Computed values

Ta-Ag-Al compound Ta2AgAl3 (P63/mmc) by r²SCAN-L => density of states within about 0.4 eV of the Fermi level 0.273 states/eV per atom
NbTiCAs (P63mc), As_i×, 32 atoms per supercell by r2SCAN meta-GGA => density of states within about 0.4 eV of the Fermi level 0.335 states/eV per atom
Mn-Fe-Pd-Ni compound Mn2Fe4PdNi5 (P2/m) by optPBE-vdW => density of states within about 0.4 eV of the Fermi level 1.124 states/eV per atom, spin polarisation near the Fermi level 7.30 %, largest spin moment on one atom 2.667 μB
Ba-Ag-Zn compound BaAg7Zn5 (Cm), Pb_Ag (next to 6 Ag, 2 Ba and 4 Zn), sublattice concentration 1/14 by r2SCAN meta-GGA => density of states within about 0.4 eV of the Fermi level 0.329 states/eV per atom
titanium niobium molybdenum carbide Ti4NbMo3C4 (R3m), Ti_Mo×, 24 atoms per supercell by OFR2 => density of states within about 0.4 eV of the Fermi level 0.772 states/eV per atom
Sc4Ru2ZnGa (R-3m), Ag substituting for Zn, 1 in 4 by HSE12 => density of states within about 0.4 eV of the Fermi level 0.381 states/eV per atom
Mn-Ni-Al-Ga compound Mn2Ni10Al3Ga (Amm2) by DFT (PBEsol) => density of states within about 0.4 eV of the Fermi level 0.744 states/eV per atom, spin polarisation near the Fermi level 7.43 %, largest spin moment on one atom 3.295 μB, energy of mixing from MnNi5Ga2 and MnNi5Al2 in the I4/mmm structure -2.143 meV/atom
La-Rh compound La4Rh3 (I-43d), V_Rh×, 28 atoms per supercell by r2SCAN meta-GGA (remark: doubtful: the average over energy may be far from the value at the Fermi level itself, and can even change the other way) => density of states within about 0.4 eV of the Fermi level 0.610 states/eV per atom